LiAgTe [F$\bar{4}$3m]
functional: an optimally tuned hybrid (PBE-based)
tuned percentage of short-range HF exchange: 33.0 %
⟨r²⟩ − ⟨r⟩² of the Wannier function used for tuning: 3.14 Å²

Tl$_2$BaF$_4$ [I4/mmm]
functional: an optimally tuned hybrid (PBE-based)
tuned percentage of short-range HF exchange: 52.1 %
⟨r²⟩ − ⟨r⟩² of the Wannier function used for tuning: 2.28 Å²

Tl$_2$BaS$_2$ [R$\bar{3}$m]
functional: an optimally tuned hybrid (PBE-based)
tuned percentage of short-range HF exchange: 23.2 %
⟨r²⟩ − ⟨r⟩² of the Wannier function used for tuning: 4.93 Å²

Sr2AlSbO6 [Fm-3m]
functional: an optimally tuned hybrid (PBE-based)
tuned percentage of short-range HF exchange: 28.5 %
⟨r²⟩ − ⟨r⟩² of the Wannier function used for tuning: 1.09 Å²

anti-CdCl2-type caesium oxide
functional: an optimally tuned hybrid (PBE-based)
tuned percentage of short-range HF exchange: 14.7 %
⟨r²⟩ − ⟨r⟩² of the Wannier function used for tuning: 2.45 Å²

Cs2TiGe3O9 [R32]
functional: an optimally tuned hybrid (PBE-based)
tuned percentage of short-range HF exchange: 26.5 %
⟨r²⟩ − ⟨r⟩² of the Wannier function used for tuning: 1.00 Å²

SrZnSnSe$_4$ [I222]
functional: an optimally tuned hybrid (PBE-based)
tuned percentage of short-range HF exchange: 32.4 %
⟨r²⟩ − ⟨r⟩² of the Wannier function used for tuning: 2.40 Å²

BiGaO$_3$ [R3c]
functional: an optimally tuned hybrid (PBE-based)
tuned percentage of short-range HF exchange: 20.8 %
⟨r²⟩ − ⟨r⟩² of the Wannier function used for tuning: 1.24 Å²

Cs$_2$AuScI$_6$ [P4/mmm]
functional: an optimally tuned hybrid (PBE-based)
tuned percentage of short-range HF exchange: 42.0 %
⟨r²⟩ − ⟨r⟩² of the Wannier function used for tuning: 2.42 Å²

B8 barium oxide
functional: an optimally tuned hybrid (PBE-based)
tuned percentage of short-range HF exchange: 22.6 %
⟨r²⟩ − ⟨r⟩² of the Wannier function used for tuning: 1.78 Å²

BaPbSn$_2$O$_6$ [Imm2]
functional: an optimally tuned hybrid (PBE-based)
tuned percentage of short-range HF exchange: 23.2 %
⟨r²⟩ − ⟨r⟩² of the Wannier function used for tuning: 1.25 Å²

Cs$_2$CaGeCl$_6$ [Fm$\bar{3}$m]
functional: an optimally tuned hybrid (PBE-based)
tuned percentage of short-range HF exchange: 43.0 %
⟨r²⟩ − ⟨r⟩² of the Wannier function used for tuning: 1.58 Å²

α-LiGaO2 [R-3m]
functional: an optimally tuned hybrid (PBE-based)
tuned percentage of short-range HF exchange: 27.2 %
⟨r²⟩ − ⟨r⟩² of the Wannier function used for tuning: 1.05 Å²

CsTlSb$_2$O$_4$ [C2]
functional: an optimally tuned hybrid (PBE-based)
tuned percentage of short-range HF exchange: 21.4 %
⟨r²⟩ − ⟨r⟩² of the Wannier function used for tuning: 1.74 Å²

NbSe$_2$Cl$_2$ [C2/m]
functional: an optimally tuned hybrid (PBE-based)
tuned percentage of short-range HF exchange: 10.5 %
⟨r²⟩ − ⟨r⟩² of the Wannier function used for tuning: 3.39 Å²

Li$_2$CaTeI$_2$ [I4/mmm]
functional: an optimally tuned hybrid (PBE-based)
tuned percentage of short-range HF exchange: 41.3 %
⟨r²⟩ − ⟨r⟩² of the Wannier function used for tuning: 2.97 Å²